Computed values

According to rev-vdW-DF2, Al-terminated Al$_{3}$Ta(110) with one Ta atom 4.0 Å below the surface replaced by Ru has a vertical offset of Ru above the highest atoms of the clean substrate of -4.13 Å, a Ru displacement from the ideal lattice site of 0.15 Å, a nearest Ru–Al separation of 2.55 Å, a QTAIM charge of Ru of -2.25 e and a max. host atom displacement of 0.07 Å.
At the rev-vdW-DF2 level, Ru in place of one Mo atom 1.5 Å below the Si-terminated Mo3Si(110) surface shows a vertical offset of Ru above the highest atoms of the clean substrate of -1.61 Å, a Ru displacement from the ideal lattice site of 0.08 Å, a nearest Ru–Mo separation of 2.46 Å, a nearest Ru–Si separation of 2.66 Å, a QTAIM charge of Ru of -0.57 e and a max. host atom displacement of 0.05 Å.
At the rev-vdW-DF2 level, Ru substituting for one Mo atom in the first layer of the Mo(100) surface shows a vertical offset of Ru above the highest atoms of the clean substrate of -0.12 Å, a Ru displacement from the ideal lattice site of 0.25 Å, a nearest Ru–Mo separation of 2.60 Å, a QTAIM charge of Ru of -0.67 e and a max. host atom displacement of 0.27 Å.
According to rev-vdW-DF2, Ru substituting for one Ir atom at a depth of 2.2 Å in Ir(111) has a vertical offset of Ru above the highest atoms of the clean substrate of -2.17 Å, a Ru displacement from the ideal lattice site of 0.01 Å, a nearest Ru–Ir separation of 2.66 Å, a QTAIM charge of Ru of 0.38 e and a max. host atom displacement of 0.02 Å.
At the rev-vdW-DF2 level, one Ru solute atom at a substitutional site 3.4 Å under the FM Ni(100) surface shows a vertical offset of Ru above the highest atoms of the clean substrate of -3.43 Å, a Ru displacement from the ideal lattice site of 0.01 Å, a nearest Ru–Ni separation of 2.48 Å, a QTAIM charge of Ru of -0.03 e, a change in the slab's magnetic moment of -0.3 μB and a max. host atom displacement of 0.06 Å.
According to rev-vdW-DF2, Ru in place of one Al atom in the top plane of the Al-terminated RuAl(100) surface (remark: magnetic, but relaxed without spin) has a vertical offset of Ru above the highest atoms of the clean substrate of 0.17 Å, a Ru displacement from the ideal lattice site of 0.17 Å, a shortest distance from the Ru atom to another Ru atom of 2.56 Å, a nearest Ru–Al separation of 2.90 Å, a QTAIM charge of Ru of -0.35 e and a max. host atom displacement of 0.12 Å.